Calculated properties

[LDA on r2SCAN+rVV10 geometries] Pbcn ZrO2 (011) slab in vacuum (7 cation layers), indexed with a = 5.0 Å, b = 5.6 Å, c = 5.2 Å, no adsorbates (remark: not checked against measurements; the Pbcn crystal isn't quite a minimum; the film left that phase as it relaxed, and what it became depends on the search): excess energy per surface area (mean of both faces, relative to the crystal) = 1.554 J/m², energy relative to the bulk monoclinic (P21/c) phase = 730.6 meV per cation, magnitude of the difference between its faces' vacuum levels = 0.00 eV
[LDA on r2SCAN+rVV10 geometries] a free-standing (001) film of 6 cation layers cut from tetragonal (P42/nmc) HfO2, indexed on a 3.6 × 3.6 × 5.2 Å cell, with 1 × (O replaced by 2 F) on each face per 25 Å² cell (remark: not checked against measurements; the film left that phase as it relaxed, and what it became depends on the search): excess energy per surface area (mean of both faces, relative to the crystal and free HF and H2O at 0 K) = -0.128 J/m², energy relative to the bulk monoclinic (P21/c) phase and free HF and H2O at 0 K = 80.7 meV per cation, energy change from the bare film (per O replaced by 2 F, taking up HF and giving off H2O, negative if favorable) = -2.977 eV, magnitude of the difference between its faces' vacuum levels = 0.00 eV